When the wet-etch step in which aqueous HF₂⁻ and NH₄⁺ together break the Ti-O bond of the TiO₂ model Ti(OH)₃-OTi(OH)₃ (3 further explicit waters, etchant at 1 mol/L, its parts already together, a path on which the metal first binds the new group) is calculated with ωB97M-V/C-PCM//B3LYP-D4 (remark: this method missed its lab check; includes the metal's uptake of water; the metal may hold too few waters; forms with a further bridge, which can be much lower, were left out), the G_rel of the reactant complex (RC) at 25 °C, with the infinitely separated reactants set to zero is 29.8 kJ mol⁻¹, the relative Gibbs energy of TS1 (Ti-F formation, 25 °C, separated reactants taken as zero) is 34.1 kJ mol⁻¹, the ΔG(INT1) at 25 °C relative to separated reactants (scissile bond intact, incoming non-water ligand coordinated to the metal) is -21.0 kJ mol⁻¹, the Gibbs energy of the Ti–F bond-forming transition state (TS2) at 25 °C measured from the reactants at infinite separation is -14.0 kJ mol⁻¹, the ΔG of the second intermediate vs. separated reactants (bond intact, new ligand other than H2O on the metal, 25 °C) is -54.6 kJ mol⁻¹ and the Gibbs free energy of TS3 (Ti-O bond cleavage) relative to the separated reactants at 25 °C is -10.8 kJ mol⁻¹. We ran LC-ωPBE-D3(BJ)/SMD//B3LYP-D4 on aqueous Si–N bond cleavage by OH⁻ at a SiH-NH corner site of the Si₄(NH)₆ cage model of silicon nitride (other corners H-terminated) (3 further explicit waters, etchant at 1 mol/L, associative path) (remark: this method missed its lab check) and found that its G_rel of the reactant complex (RC) at 25 °C, with the infinitely separated reactants set to zero is 27.8 kJ mol⁻¹, its relative Gibbs energy of TS1 (Si-O formation, 25 °C, separated reactants taken as zero) is 49.1 kJ mol⁻¹, its relative Gibbs energy of the intermediate adduct (25 °C, separated reactants taken as zero) is 20.0 kJ mol⁻¹, its ΔG(TS2, Si–N cleavage + H transfer) vs. separated reactants at 25 °C is 28.8 kJ mol⁻¹ and its Gibbs free energy change from the separated reactants to the product complex at 25 °C is -88.9 kJ mol⁻¹. We ran DLPNO-CCSD(T)/CBS//B3LYP-D4 plus ωB97M-V/SMD solvation on the aqueous cleavage of the Si-Si bond of SiH(SiH3)2-SiH3 (a cluster model of silicon) by acid hydrolysis with H3O⁺ (3 further explicit waters, etchant at 1 mol/L, direct path with no adduct) (remark: this method missed its lab check; probably too high, as the hydronium must stay beside the bond) and found that its G_rel of the reactant complex (RC) at 25 °C, with the infinitely separated reactants set to zero is 35.4 kJ mol⁻¹, its ΔG‡ relative to separated reactants (Si-O forming, Si-Si breaking, 2 H transfers, 25 °C) is 208.4 kJ mol⁻¹ and its Gibbs free energy change from the separated reactants to the product complex at 25 °C is 4.5 kJ mol⁻¹. When the aqueous cleavage of the In-Sb bond of InCl2(H2O)-SbH2 (a cluster model of InSb) by HCl (3 further explicit waters, etchant at 1 mol/L, its parts already together, a path on which the metal first binds the new group) is calculated with r²SCAN-D4/SMD//B3LYP-D4 (remark: this method missed its lab check; includes the metal's uptake of water; the metal may hold too few waters), the G_rel of the reactant complex (RC) at 25 °C, with the infinitely separated reactants set to zero is 8.7 kJ mol⁻¹, the relative Gibbs energy of TS1 (In-Cl formation, 25 °C, separated reactants taken as zero) is 27.5 kJ mol⁻¹, the ΔG(INT1) at 25 °C relative to separated reactants (scissile bond intact, incoming non-water ligand coordinated to the metal) is -11.3 kJ mol⁻¹, the G(TS2, 2 H transfers) − G(separated reactants) at 25 °C is 66.9 kJ mol⁻¹, the ΔG of the second intermediate vs. separated reactants (bond intact, new ligand other than H2O on the metal, 25 °C) is 25.1 kJ mol⁻¹ and the Gibbs free energy change from the separated reactants to the product complex at 25 °C is 11.0 kJ mol⁻¹. We ran LC-ωPBE-D3(BJ)/SMD//B3LYP-D4 on the silicon nitride wet-etch step in which water, aided by H₃PO₄, cleaves the Si-N bond of the model cluster Si(NHSiH₃)F₂-NHSiH₃ in aqueous solution (3 further explicit waters, etchant at 1 mol/L, associative path) (remark: this method missed its lab check) and found that its G_rel of the reactant complex (RC) at 25 °C, with the infinitely separated reactants set to zero is 25.8 kJ mol⁻¹, its relative Gibbs energy of TS1 (Si-O formation, 25 °C, separated reactants taken as zero) is 34.1 kJ mol⁻¹, its free energy of intermediate 1 (adduct) at 25 °C with respect to the separated reactants is 23.4 kJ mol⁻¹, its G(TS2, 2 H transfers) − G(separated reactants) at 25 °C is 23.6 kJ mol⁻¹, its free energy of intermediate 2 (an adduct) with respect to the isolated reactants at 25 °C is -3.8 kJ mol⁻¹ and its Gibbs free energy of TS3 (H transfer) relative to the separated reactants at 25 °C is 30.4 kJ mol⁻¹. When aqueous-phase Si–Ge bond scission by HF + H₃O⁺ in the SiGe model cluster Si(GeH₃)(OH)₂-GeH₃ (3 further explicit waters, etchant at 1 mol/L, its parts already together, associative path) is calculated with r²SCAN-D4/SMD//B3LYP-D4 (remark: this method missed its lab check), the G_rel of the reactant complex (RC) at 25 °C, with the infinitely separated reactants set to zero is 14.3 kJ mol⁻¹, the Gibbs energy of activation for TS1 measured from the separated reactants (Si-F formation and H transfer, 25 °C) is 62.9 kJ mol⁻¹, the free energy of intermediate 1 (adduct) at 25 °C with respect to the separated reactants is 55.1 kJ mol⁻¹, the ΔG‡(TS2) with respect to the separated reactants for Si–Ge bond scission at 25 °C is 73.5 kJ mol⁻¹, the relative Gibbs energy ΔG of INT2 (bond cleaved, incoming group bound to the central atom, 25 °C, separated reactants as zero) is 54.8 kJ mol⁻¹ and the Gibbs free energy change from the separated reactants to the product complex at 25 °C is -90.2 kJ mol⁻¹. When the rupture of the Si–N bond of Si(NH₂)₃-N(SiH₃)₂ (a molecular model of silicon nitride) by a water molecule aided by the H₂PO₄⁻ anion under aqueous conditions (3 further explicit waters, etchant at 1 mol/L, associative path) is calculated with ωB97M-V/C-PCM//B3LYP-D4 (remark: this method missed its lab check), the G_rel of the reactant complex (RC) at 25 °C, with the infinitely separated reactants set to zero is 34.8 kJ mol⁻¹, the relative Gibbs energy of TS1 (Si-O formation, 25 °C, separated reactants taken as zero) is 76.6 kJ mol⁻¹, the free energy of intermediate 1 (adduct) at 25 °C with respect to the separated reactants is 37.8 kJ mol⁻¹, the free energy of intermediate 2 (an adduct) with respect to the isolated reactants at 25 °C is 13.3 kJ mol⁻¹, the Gibbs free energy of TS3 (H transfer) relative to the separated reactants at 25 °C is 43.4 kJ mol⁻¹ and the ΔG(INT3, adduct) vs. separated reactants at 25 °C is 38.9 kJ mol⁻¹. We ran LC-ωPBE-D3(BJ)/SMD//B3LYP-D4 on the aqueous cleavage of the Si-Si bond of Si(OSiH3)(SiH3)(OH)-SiH3 (a cluster model of silicon with oxygen) by OH⁻ (3 further explicit waters, etchant at 1 mol/L, associative path) (remark: this method missed its lab check) and found that its G_rel of the reactant complex (RC) at 25 °C, with the infinitely separated reactants set to zero is -15.0 kJ mol⁻¹, its Gibbs energy of activation for TS1 measured from the separated reactants (Si-O formation and H transfer, 25 °C) is 38.8 kJ mol⁻¹, its free energy of intermediate 1 (adduct) at 25 °C with respect to the separated reactants is 7.4 kJ mol⁻¹, its Gibbs free energy of TS2 (Si–Si bond cleavage) relative to the separated reactants at 25 °C is 21.1 kJ mol⁻¹, its relative Gibbs energy ΔG of INT2 (bond cleaved, incoming group bound to the central atom, 25 °C, separated reactants as zero) is -0.1 kJ mol⁻¹ and its Gibbs free energy of TS3 (H transfer) relative to the separated reactants at 25 °C is 0.8 kJ mol⁻¹. When the silicon nitride wet-etch step in which water, aided by H₂SO₄, cleaves the Si-N bond of the model cluster SiF₃-N(SiH₃)₂ in aqueous solution (3 further explicit waters, etchant at 1 mol/L, its parts already together, associative path) is calculated with ωB97M-V/C-PCM//B3LYP-D4 (remark: this method missed its lab check), the G_rel of the reactant complex (RC) at 25 °C, with the infinitely separated reactants set to zero is 27.7 kJ mol⁻¹, the Gibbs energy of activation for TS1 measured from the separated reactants (Si-O formation and H transfer, 25 °C) is 41.4 kJ mol⁻¹, the free energy of intermediate 1 (adduct) at 25 °C with respect to the separated reactants is 51.2 kJ mol⁻¹, the relative free energy of the second transition structure (H transfer) at 25 °C, with the sum of the isolated reactants set to zero is 53.9 kJ mol⁻¹, the free energy of intermediate 2 (an adduct) with respect to the isolated reactants at 25 °C is 22.8 kJ mol⁻¹ and the G_rel of the 3rd TS (Si-O bond-forming step, T = 25 °C, zero at separated reactants) is 42.9 kJ mol⁻¹. When the aqueous cleavage of the Al-O bond of Al(OH)2(H2O)-OSi(OH)3 (a cluster model of a silicate of Al) by NH2OH (by its O) (3 further explicit waters, etchant at 1 mol/L, a path on which the metal first binds the new group) is calculated with PBE0-D3(BJ)/SMD//B3LYP-D4 (remark: this method missed its lab check; includes the metal's uptake of water; the metal may hold too few waters; forms with a further bridge, which can be much lower, were left out), the G_rel of the reactant complex (RC) at 25 °C, with the infinitely separated reactants set to zero is -37.5 kJ mol⁻¹, the relative Gibbs energy of TS1 (Al-O formation, 25 °C, separated reactants taken as zero) is 6.5 kJ mol⁻¹, the ΔG(INT1) at 25 °C relative to separated reactants (scissile bond intact, incoming non-water ligand coordinated to the metal) is -32.1 kJ mol⁻¹, the G(TS2, 2 H transfers) − G(separated reactants) at 25 °C is 20.2 kJ mol⁻¹, the ΔG of the second intermediate vs. separated reactants (bond intact, new ligand other than H2O on the metal, 25 °C) is 1.7 kJ mol⁻¹ and the Gibbs free energy of TS3 (Al-O bond cleavage) relative to the separated reactants at 25 °C is 8.4 kJ mol⁻¹. We ran DLPNO-CCSD(T)/CBS//B3LYP-D4 plus ωB97M-V/SMD solvation on the wet-etch step in which aqueous OH⁻ breaks the Si-H bond of the silicon model cluster SiH(SiH₃)₂-H (2 further explicit waters, etchant at 1 mol/L, associative path) (remark: this method missed its lab check) and found that its G_rel of the reactant complex (RC) at 25 °C, with the infinitely separated reactants set to zero is 32.7 kJ mol⁻¹, its relative Gibbs energy of TS1 (Si-O formation, 25 °C, separated reactants taken as zero) is 42.3 kJ mol⁻¹, its free energy of intermediate 1 (adduct) at 25 °C with respect to the separated reactants is 27.2 kJ mol⁻¹, its relative Gibbs energy ΔG of INT2 (bond cleaved, incoming group bound to the central atom, 25 °C, separated reactants as zero) is 54.4 kJ mol⁻¹ and its Gibbs free energy change from the separated reactants to the product complex at 25 °C is -63.0 kJ mol⁻¹. When the aqueous cleavage of the Si-C bond of SiF3-CH2SiH3 (a cluster model of SiC or SiCO) by F⁻ (3 further explicit waters, etchant at 1 mol/L, associative path) is calculated with PBE0-D3(BJ)/SMD//B3LYP-D4 (remark: this method missed its lab check), the G_rel of the reactant complex (RC) at 25 °C, with the infinitely separated reactants set to zero is 33.4 kJ mol⁻¹, the free energy of intermediate 1 (adduct) at 25 °C with respect to the separated reactants is -3.3 kJ mol⁻¹, the Gibbs energy of the Si–O bond-forming transition state (TS2) at 25 °C measured from the reactants at infinite separation is 23.6 kJ mol⁻¹, the free energy of intermediate 2 (an adduct) with respect to the isolated reactants at 25 °C is 23.3 kJ mol⁻¹, the Gibbs energy of the third transition state relative to the separated reactants (Si-C breaks and H transfer, 25 °C) is 112.6 kJ/mol and the Gibbs free energy change from the separated reactants to the product complex at 25 °C is -87.6 kJ mol⁻¹. We ran LC-ωPBE-D3(BJ)/SMD//B3LYP-D4 on H₂O₂-mediated Ga–O bond scission in the Ga₂O₃ model cluster GaF₂(H₂O)-OGa(OH)₂(H₂O) in water without cleavage of the etchant's O–O bond (3 further explicit waters, etchant at 1 mol/L, a path on which the metal first binds the new group) (remark: this method missed its lab check; includes the metal's uptake of water; the metal may hold too few waters; forms with a further bridge, which can be much lower, were left out) and found that its G_rel of the reactant complex (RC) at 25 °C, with the infinitely separated reactants set to zero is -9.9 kJ mol⁻¹, its relative Gibbs energy of TS1 (Ga-O formation, 25 °C, separated reactants taken as zero) is 8.2 kJ mol⁻¹, its ΔG(INT) relative to isolated reactants (bond unbroken, new metal-bound group other than H₂O, T = 25 °C) is -1.3 kJ mol⁻¹, its ΔG‡(TS2) with respect to the separated reactants for Ga–O bond scission at 25 °C is 40.3 kJ mol⁻¹ and its Gibbs free energy change from the separated reactants to the product complex at 25 °C is 23.4 kJ mol⁻¹. We ran DLPNO-CCSD(T)/CBS//B3LYP-D4 plus ωB97M-V/SMD solvation on H₃O⁺-assisted hydrolysis of Al(OH)₂(H₂O)–NHAl(OH)₂(H₂O) (a cluster mimicking AlN) at the Al–N bond in water (3 further explicit waters, etchant at 1 mol/L, hydrolysis) (remark: this method missed its lab check; includes the metal's uptake of water; the metal may hold too few waters; forms with a further bridge, which can be much lower, were left out) and found that its G_rel of the reactant complex (RC) at 25 °C, with the infinitely separated reactants set to zero is -25.7 kJ mol⁻¹, its free energy change from the separate reactants to the Al-N bond-breaking transition state at 25 °C is 38.6 kJ mol⁻¹ and its Gibbs free energy change from the separated reactants to the product complex at 25 °C is -58.5 kJ mol⁻¹. We ran ωB97M-V/SMD//B3LYP-D4 on the aqueous cleavage of the Si-Ge bond of Si(GeH3)(OH)2-GeH3 (a cluster model of SiGe) by water (helped by H3PO4) (3 further explicit waters, etchant at 1 mol/L, associative path) (remark: this method missed its lab check) and found that its G_rel of the reactant complex (RC) at 25 °C, with the infinitely separated reactants set to zero is 24.0 kJ mol⁻¹, its relative Gibbs energy of TS1 (Si-O formation, 25 °C, separated reactants taken as zero) is 69.9 kJ mol⁻¹, its free energy of intermediate 1 (adduct) at 25 °C with respect to the separated reactants is 67.4 kJ mol⁻¹, its ΔG(TS2, Si–Ge cleavage + H transfer) vs. separated reactants at 25 °C is 86.0 kJ mol⁻¹, its relative Gibbs energy ΔG of INT2 (bond cleaved, incoming group bound to the central atom, 25 °C, separated reactants as zero) is 66.4 kJ mol⁻¹ and its free energy of the third transition state (2 hydrogen transfers) relative to the isolated reactants at 25 °C is 74.8 kJ mol⁻¹. We ran ωB97M-V/C-PCM//B3LYP-D4 on F⁻ attack on Si(OH)₃-OH with Si–O bond breaking in aqueous medium (3 further explicit waters, etchant at 1 mol/L, associative path) (remark: this method missed its lab check) and found that its G_rel of the reactant complex (RC) at 25 °C, with the infinitely separated reactants set to zero is 3.0 kJ mol⁻¹, its relative Gibbs energy of TS1 (Si-F formation, 25 °C, separated reactants taken as zero) is 35.3 kJ mol⁻¹, its relative Gibbs energy of the intermediate adduct (25 °C, separated reactants taken as zero) is 22.0 kJ mol⁻¹, its free energy at 25 °C of the transition state TS2 for Si–O cleavage with 2-fold H transfer relative to the reactants at infinite separation is 66.3 kJ mol⁻¹ and its Gibbs free energy change from the separated reactants to the product complex at 25 °C is 16.4 kJ mol⁻¹.